First-principles data

When Si_Al–Ti_Al in AlN (charge +1, spin 1/2, about C1 symmetry, nucleus: Al with 4 N at 1.86 to 1.95 Å, 3.15 Å from the atom with the most spin) is calculated with HSE, the quadrupole coupling eQVzz/h of ²⁷Al is 4.85 MHz, the field-gradient asymmetry η is 0.09, the net spin on the atom (in its Voronoi cell) is 0.003 electrons, the net s spin on the atom (in its PAW sphere) is 0.001 electrons and the net p spin on the atom (in its PAW sphere) is 0.001 electrons.